Computed values

Calculations on B4 Al0.67Sc0.33N with 8.33% As occupancy of the anion site (relaxed lattice parameters and positions (zero stress), one Al32Sc16N44As4 SQS, no configurational averaging) with GGA-PBEsol (remark: the same calculation in r2SCAN+rVV10 missed its lab check) yield a squared thickness-mode coupling factor k_t² of 9.5 %. Calculations on wurtzite GaN with Mg on 12.5% of the cation sites and W on 4.17% of the cation sites (stress-free, one quasi-random Ga40Mg6W2N48 cell) with r²SCAN (remark: not checked against measurements) yield a squared thickness-mode coupling factor k_t² of 2.2 %. Calculations on wurtzite GaN with Mg on 8.33% of the cation sites and Si on 8.33% of the cation sites ((0001) film at +2% biaxial strain, one quasi-random Ga40Mg4Si4N48 cell) with r²SCAN (remark: not checked against measurements) yield a squared thickness-mode coupling factor k_t² of 3.1 %. Calculations on Sc-substituted wurtzite Zn0.67Mg0.33O (cation-site fraction 12.5%) with compensating cation vacancies (cation-site fraction 6.25%) (relaxed lattice parameters and positions (zero stress), one Zn23Mg16Sc6O48 SQS, no configurational averaging) with LDA (remark: not checked against measurements; functionals disagree widely) yield a squared thickness-mode coupling factor k_t² of 51.2 %. With r²SCAN, we obtain for wurtzite Zn0.67Mg0.33O containing 16.7 at.% calcium relative to total cations (relaxed lattice parameters and positions (zero stress), one Zn24Mg16Ca8O48 SQS, no configurational averaging) (remark: not checked against measurements) a squared thickness-mode coupling factor k_t² of 21.9 %. Calculations on Be-Ge co-doped wurtzite GaN with 16.7% Be and 16.7% Ge on the cation sites (relaxed lattice parameters and positions (zero stress), one Ga32Be8Ge8N48 SQS, no configurational averaging) with HSE (remark: not checked against measurements) yield a squared thickness-mode coupling factor k_t² of 0.9 %. With r²SCAN, we obtain for Ga-substituted wurtzite ZnO (cation-site fraction 12.5%) with compensating cation vacancies (cation-site fraction 6.25%) (relaxed lattice parameters and positions (zero stress), one Zn39Ga6O48 SQS, no configurational averaging) (remark: not checked against measurements) a squared thickness-mode coupling factor k_t² of 9.7 %.